DFT results

* silica (SiO2), recoiling O atom, α-quartz structure, bonded to 2 Si, 180-atom cell at 0 K, kicked about 3° off [11-20], 22° from pointing at a bonded neighbour, on a line that passes 0.3 Å from the O atom 4.9 Å ahead: r2SCAN molecular dynamics farthest excursion of the struck atom (after a recoil of 11.9 eV) 1.43 Å, farthest excursion of the struck atom (after a recoil of 14.3 eV) 1.68 Å, farthest excursion of the struck atom (after a recoil of 17.2 eV) 1.96 Å, farthest excursion of the struck atom (after a recoil of 20.6 eV) 2.28 Å, farthest excursion of the struck atom (after a recoil of 24.8 eV) 2.61 Å, farthest excursion of the struck atom (after a recoil of 29.7 eV) 3.40 Å
* gas-phase reaction MoCl5 + SiF(OH)(OSiH3)2 → Mo(OSiF(OSiH3)2)Cl4 + HCl, second reactant: a molecular model of a silanol beside a fluoride; surface modeled: silica: ωB97X-D3(BJ) Mo-Cl distance (reacting bond in the first reactant) 2.28 Å, Mo-Cl Mayer bond order (reacting bond in the first reactant) 1.13, Hirshfeld charge on the Mo in the first reactant 0.65 e, H-O distance (reacting bond in the second reactant) 0.96 Å, H-O Mayer bond order (reacting bond in the second reactant) 0.93
* Mo(110) slab with a p(2×1) array of O adatoms in threefold-coordinated hollows (½ monolayer), surface Mo atom (bonded to 2 O, H and 10 Mo; 1.1 Å below the adsorbate-free surface's top heavy atom) beside reacted HBr (split into Br (on Mo) and H (on Mo)), coverage 0.89 per nm²: r2SCAN ΔSCF on r2SCAN+rVV10 geometries (remark: other products may be lower) core-level Mo 3d5/2 binding energy (from the Fermi level, calibrated to one measured line) 228.34 eV, core-level Mo 3d5/2 binding-energy shift (relative to the substrate's own line) 0.44 eV, initial-state part of the Mo 3d5/2 shift (relative to the substrate's own line) 0.54 eV, final-state (screening) part of the Mo 3d5/2 shift (relative to the substrate's own line) -0.10 eV
* first transition state in the aqueous cleavage of the Si-N bond of Si(OSiH3)2(NH2)-NHSiH3 (a cluster model of silicon oxynitride) by HF, 3 further explicit waters, etchant at 1 mol/L, associative path; at this point: Si-F forms: ωB97M-V/SMD//B3LYP-D4 Si-N Wiberg bond order (bond to the leaving group) 0.83, intrinsic atomic orbital charge on the central Si 1.87 e, intrinsic atomic orbital charge on the leaving N -1.19 e, Si-F Wiberg bond order (forming bond) 0.10
* (0001) facet of hexagonal wurtzite ZnO hydroxylated to 5.6 bridging OH sites per nm², band of the symmetric C-H stretch of CH3 bonded to Si (3 modes per cell) at the reacting site after the step O-H* + SiMe3(NMe2) → O-SiMe3* + HNMe2, 1.1 nm² cell: r2SCAN+rVV10 (remark: not checked against measurements; the slab has an unscreened polarization field; the product may have lower forms) infrared intensity (per cell, field normal to the surface) 3.5 km/mol
* trisilylamine adsorbed on bare W(110), coverage 0.88 per nm², intact: r2SCAN+rVV10 (remark: partly dissociated, with a bond stretched by over 18%; at best metastable, as a reacted form is lower in r2SCAN+rVV10) net Bader charge on the adsorbate -1.58 e, work function change on adsorption -0.36 eV
* gas-phase dissociation Al(vinyl)Cl2 → AlCl2 + C2H3: B2GP-PLYP-D3(BJ)//ωB97X-D3(BJ) (remark: not checked against measurements) bond dissociation energy at 0 K 3.92 eV
* dicobalt hexacarbonyl tert-butylacetylene adsorbed on bare Cu(111), coverage 0.67 per nm², intact: vdW-DF2 (remark: the same calculation in r2SCAN+rVV10 missed its lab check; partly dissociated, with a bond stretched by over 18%) adsorption energy (negative if bound) 0.40 eV
* Co(CO)(NO) adsorbed on the Co/Si termination of CoSi2(110): optB88-vdW//rev-vdW-DF2 (remark: the same calculation in rev-vdW-DF2 missed its lab check) formation energy (against Co(s), CH4(g), H2O(g), NH3(g) and H2(g)) 2.85 eV
* C (space group Fd-3m), vacancy on C's site, charge +2, no free-carrier scattering: HSE06 (partly with r2SCAN force constants) + T-matrix and Boltzmann transport (remark: the same calculation in r2SCAN missed its lab check on dopants that give free carriers; from a small supercell, whose images affect the defect strongly; a lower structure may have been missed; this charge state may not be the stable one) lattice thermal conductivity at 300 K (1e17 defects/cm³) 2600 W/(m K), lattice thermal conductivity at 300 K (1e18 defects/cm³) 2440 W/(m K), lattice thermal conductivity at 300 K (1e19 defects/cm³) 1690 W/(m K), lattice thermal conductivity at 300 K (1e20 defects/cm³) 705 W/(m K), lattice thermal conductivity at 300 K (1e21 defects/cm³) 248 W/(m K)
* Si2 adsorbed on Co/Si-terminated CoSi(100): r2SCAN+rVV10//rev-vdW-DF2 (remark: the same calculation in rev-vdW-DF2 missed its lab check; the slab's lower magnetic state isn't used) formation energy (against SiH4(g) and H2(g)) -0.85 eV
* Ga_Si in IrSi(011) (Si termination, depth 4.5 Å), axes b < a < c: BEEF-vdW on rescaled rev-vdW-DF2 geometries (remark: the same calculation in rev-vdW-DF2 missed its lab check on pure metals) substitution energy (Ga taken from gaseous GaH3 minus 3/2 H2, Si returned to solid Si) -0.40 eV